Computed values

| formula | system | functional | remark | d_min(P_ads-Ir_surf) [Å] | largest Δd(P-H) on adsorption [Å] |
|---|---|---|---|---|---|
| PH₃ on an initially clean (110) surface of IrO₂ | molecularly adsorbed at 0.83 per nm² | r2SCAN+rVV10 | the thin slab distorts; at best metastable, as a reacted form is lower in r2SCAN+rVV10 | 2.25 | -0.012 |